DFT results

A neutral Ba vacancy (14-fold site) in Ba3In3Ga2 [P63/mmc] (32-atom cell) was studied in vdW-DF, where its electronic DOS in a window of about ±0.4 eV centered on the Fermi energy equals 0.548 states/eV per atom.
A neutral Ir monovacancy (11-fold site) in rhombohedral Mg₂Ta₂Ir₃ [R3̄m, no. 166] (supercell of 28 atoms) was studied in HSE06 hybrid DFT, where its electronic DOS in a window of about ±0.4 eV centered on the Fermi energy equals 0.277 states/eV per atom.
A Cr substitutional on Mo (site 4 of 5) in orthorhombic W₃Mo₅ [Pmm2, no. 25] (20% Cr substitution) was studied in r2SCAN meta-GGA, where its electronic DOS in a window of about ±0.4 eV centered on the Fermi energy equals 0.543 states/eV per atom.
Within HSE06 hybrid DFT, a neutral Cu interstitial in Mg4NiCu2 [R-3m] (28-atom cell) is found to have an electronic DOS in a window of about ±0.4 eV centered on the Fermi energy of 0.305 states/eV per atom.
Within HSE06 hybrid DFT, a Mn substitutional on Ir (4-fold site) in orthorhombic Ca₂Ir₃PtSi₄ [C222, no. 21] (substituted fraction x = 1/9) is found to have an electronic DOS in a window of about ±0.4 eV centered on the Fermi energy of 0.383 states/eV per atom, a spin polarization near EF of -1.14 %, a total magnetic moment per cell of 4.14 μB and a largest local spin magnetic moment μ_spin of 4.181 μB.
Within DFT-LDA, monoclinic Ti₇CuAl₆ [P2/m, no. 10] is found to have an electronic DOS in a window of about ±0.4 eV centered on the Fermi energy of 0.934 states/eV per atom.
Within r2SCAN meta-GGA, L12 zirconium trialuminide [Pm3̄m, no. 221] is found to have an electronic DOS in a window of about ±0.4 eV centered on the Fermi energy of 0.403 states/eV per atom.
Within LDA+SOC, a neutral Cu monovacancy in rhombohedral Mg₃Y₂Cu [R3̄m, no. 166] (supercell of 24 atoms) is found to have an electronic DOS in a window of about ±0.4 eV centered on the Fermi energy of 1.028 states/eV per atom.